First-principles data

amorphous HfO$_2$ surface with an OH density of 6.7 nm⁻², tetrakis(dimethylamido)hafnium adsorbed on a full inhibitor layer of methoxytrimethylsilane (bound by SiMe3(OMe) + H* → SiC3H9* + CH4O; 2.5 per nm²), 1.19 nm² surface unit cell, gas-phase pressure of 10 Pa; transition-state theory on rev-vdW-DF2//r2SCAN+rVV10 (remark: not checked against measurements; one patch of a glass that a learned potential made; with estimated vibrations); log10 of the equilibrium fractional coverage by the intact molecule, ignoring reactions (250 °C) -9.3
gaseous Ni(CO)3(OH2), name: aquatricarbonylnickel; ωB97M-V//ωB97X-D3(BJ); C 2p share of the extra electron's orbital in the fragmented anion 61 %; O 2p share of the extra electron's orbital in the fragmented anion 25 %; share of the extra electron's orbital in the fragmented anion that lies outside the free atoms' occupied shells 10 %; root-mean-square radius of the extra electron's orbital in the fragmented anion 2.3 Å
amorphous indium gallium zinc oxide with an atomic ratio of In:Ga:Zn = 2:1:1, 12 O atoms (those within 4 Å of the defect) at an O vacancy (charge +2; the missing O was bonded to 2 In and 1 Zn; nearest metals In at 2.5 Å, In at 2.5 Å, Zn at 2.6 Å, Ga at 2.7 Å and Ga at 3.4 Å); r2SCAN meta-GGA (remark: not checked against measurements; a learned potential made the glass; without the cell's charged background, about 0.2 eV higher per unit of positive charge); mean initial-state O 1s binding-energy shift (relative to the same atoms without the defect) 0.07 eV
amorphous InGaZnO4 of low density (4.75 g/cm³), Zn atom (bonded to 4 O; 3.70 Å from the defect) at an O vacancy holding two H (charge +2; as one H on metal and a hydroxyl; the missing O was bonded to 2 In and 1 Zn; nearest metals In at 2.0 Å, Zn at 2.5 Å, Zn at 2.8 Å, Zn at 3.7 Å and Ga at 4.0 Å); r2SCAN meta-GGA (remark: such values missed their lab check; a learned potential made the glass; includes a lasting rearrangement of the glass); quadrupole coupling C_Q of ⁶⁷Zn -17.0 MHz; field-gradient asymmetry η 0.78
2H-WS2 (space group P63/mmc), Cu on W's site; HSE06 hybrid DFT (remark: a lower state may be missing; this method missed its lab check); lowest stable charge -2 e
4H-SiC(000$\bar{1}$) that is otherwise covered with H, reaction SiH2(g) + CH3* → CH2(SiH3)* (insertion in a surface bond) at a surface C atom, with an H-terminated C neighbour, 0.98 nm² supercell; rev-vdW-DF2//r2SCAN+rVV10 (remark: not checked against measurements; a structure isn't fully relaxed); adsorption energy before reaction (negative if bound) -0.49 eV; reaction energy (from the separated reactants to the product) -2.22 eV
bare TiSi$_2$(001) in the C54 phase, reaction HfCl4 → HfCl4* (between the inhibitors) at a full inhibitor layer of bis(dimethylamino)dimethylsilane (bound by SiMe2(NMe2)2 → SiC4H12N* + C2H6N*; 1.3 per nm²), 1.57 nm² surface unit cell, gas-phase pressure of 10 Pa; transition-state theory on rev-vdW-DF2//r2SCAN+rVV10 (remark: not checked against measurements; from a constrained structure, not a true saddle; the slab has a lower form; the top may be a constrained point on the way into the layer; with estimated vibrations); log10 of the rate constant of the reaction from the adsorbed state in s⁻¹ (250 °C) 11.6
Ti(NH3)I2* fragmentation step giving TiI2* + NH3* on a TiN(100) slab with an N/Ti mixed termination; RPBE//rev-vdW-DF2; activation barrier from the adsorbed reactant 0.29 eV
the gas-phase dissociation CuMe⁻ → Cu + CH3⁻; ωB97M-V//ωB97X-D3(BJ) (remark: not checked against measurements); dissociation energy at 0 K 2.71 eV
magnesium- and germanium-codoped wurtzite GaN, with 4.17% and 4.17% of cation sites occupied, respectively, fully relaxed Ga$_{44}$Mg$_2$Ge$_2$N$_{48}$ supercell, one special quasi-random structure; r2SCAN+rVV10; effective coordination number of N 4.0; mean bond length of N 1.943 Å
hydroxylated alpha-phase Al$_2$O$_3$ (0001) with 15.3 × 10¹⁴ bridging OH groups per cm², Hf atom (bonded to 4 O, and to O of the surface) of intact adsorbed Hf(OEt)4, adsorbate coverage of 0.73 per nm²; PBEsol ΔSCF on r2SCAN+rVV10 geometries (remark: its lab check passed, but had no case like this; its calibration, in a metal, may not carry over; less sure for a transition metal in a compound); core-level Hf 4f7/2 binding energy (from the vacuum level of the adsorbate-free surface, calibrated to one measured line) 20.53 eV
isolated Pd atom on substrate-free 1T-TiS$_2$ single layer with a cross-layer S vacancy pair on nearest-neighbour top and bottom sites; rev-vdW-DF2 on r2SCAN+rVV10 geometries (remark: not checked against measurements; the empty opening is metastable; a trap on the path costs more to leave; assumes that the spin changes freely); barrier to pass through the sheet from where it lands 0.35 eV